Calculated properties

diamond-cubic Ge [Fd-3m], S on Ge's site next to interstitial H, at the measured lattice, charge +1 by r2SCAN -> 4-atom average of the Ge net atomic charge (Bader) at 2.6 Å from the defect center 0.25 e, 7-atom average of the Ge net atomic charge (Bader) at 4.0 Å from the defect center 0.00 e, 3-atom average of the Ge net atomic charge (Bader) at 4.2 Å from the defect center 0.03 e, 3-atom average of the Ge net atomic charge (Bader) at 4.8 Å from the defect center 0.01 e